Computed values

We ran PET-OMAD-S (machine-learned potential) on LuLi2Ag3 (P-3m1) (remark: doubtful: the cell and its end members may not have kept one structure) and found that its LuAg5–LuLi5 mixing energy (C2/m endmembers as reference) is -161.0 meV atom⁻¹.